Computed values

crystal, space group, theory, elastic constant C44 [GPa], Poisson's ratio (Hill average), longitudinal speed of sound in a polycrystal [km/s], transverse speed of sound in a polycrystal [km/s], elastic Debye temperature [K], measured
wurtzite ZnO, P63mc, DFT-r2SCAN, 38.07, 0.372, 6.002, 2.709, 399.4, "C44 42.5 GPa (hexagonal, single crystal, 293 K), Poisson's ratio 0.358 (single crystal), longitudinal speed of sound 6.33 km/s, transverse speed of sound 2.945 km/s (300 K), Debye temperature 416 K"